First-principles data

Formula	System	Functional	Remark	Result
hydroxylated wurtzite ZnO(0001), with 5.6 bridging OH per nm²	Si atom (in SiH3; bonded to 3 H, and to O of the surface) of the adsorbed product of the step O-H* + SiH3(NiPr2) → O-SiH3* + HNiPr2, coverage 0.92 per nm²	PBEsol ΔSCF on r2SCAN+rVV10 geometries	not checked against measurements; the slab has an unscreened polarization field; the product may have lower forms	chemical shift of the silicon 2p3/2 binding energy relative to silicon bound to 3 H and N in SiH3(NiPr2) vapour -1.88 eV
clean GaAs(110) slab	Si atom (in SiH3; bonded to 3 H, and to As of the surface) of the adsorbed product of the step SiH3(NiPr2) → SiH3* + NiPr2*, areal coverage of 0.74 per square nanometer	HSE06 ΔSCF on r2SCAN+rVV10 geometries	not checked against measurements; the product may have lower forms	chemical shift of the silicon 2p3/2 binding energy relative to silicon bound to 3 H and N in SiH3(NiPr2) vapour -0.98 eV
clean monoclinic HfO2(001) slab	Si atom (in C3H9Si; bonded to 3 C, and to O of the surface) of reacted SiHMe3 (split into C3H9Si (on Hf and O) and H (on Hf)), areal coverage of 0.95 per square nanometer	PBEsol ΔSCF on r2SCAN+rVV10 geometries	not checked against measurements; the surface is metastable, as it has a lower form; other products may be lower	core-level Si 2p3/2 binding-energy shift (relative to Si bonded to H and 3 C in gaseous SiHMe3) 0.51 eV
α-cristobalite SiO2 (101) with silanol number αOH = 4.9 nm⁻² (single silanols)	Si atom (in C4H12NO3Si; bonded to H, O and N, and to O of the surface) of the adsorbed product of the step O-SiH2(NEt2)* + O3 → O-SiH(NEt2)(OOOH)* (earlier: SiH2(NEt2)2 binds at O-H and loses NEt2 as HNEt2), areal coverage of 0.61 per square nanometer	r2SCAN ΔSCF on r2SCAN+rVV10 geometries	not checked against measurements; the product may have lower forms	Si 2p3/2 core-level shift (CLS) vs. gas-phase BDEAS Si bonded to 2 H and 2 N 1.76 eV; initial-state part of the Si 2p3/2 shift (relative to Si bonded to 2 H and 2 N in gaseous SiH2(NEt2)2) 2.14 eV; final-state (screening) part of the Si 2p3/2 shift (relative to Si bonded to 2 H and 2 N in gaseous SiH2(NEt2)2) -0.38 eV
F/AlN(0001) at θ = 0.75 F per surface Al	Si atom (bonded to 4 Cl, and to F of the surface) of intact adsorbed SiCl4, areal coverage of 1.00 per square nanometer	HSE06 ΔSCF on r2SCAN+rVV10 geometries	not checked against measurements; the slab has an unscreened polarization field; at best metastable, as a reacted form is lower; a bond of the surface opens	Si 2p3/2 chemical shift referenced to the silicon atom bonded to 4 Cl in the free SiCl4 molecule 1.01 eV
bare Ir(111)	Si atom (in a molecule with no bond to the surface; bonded to N and 3 C; one of 2 alike) of intact adsorbed SiMe3(NHSiMe3), coverage 0.98 per nm²	RPBE ΔSCF on r2SCAN+rVV10 geometries	not checked against measurements; at best metastable, as a reacted form is lower	core-level Si 2p3/2 binding-energy shift (relative to Si bonded to N and 3 C in gaseous SiMe3(NHSiMe3), after adding the adsorbate-free surface's work function) -0.70 eV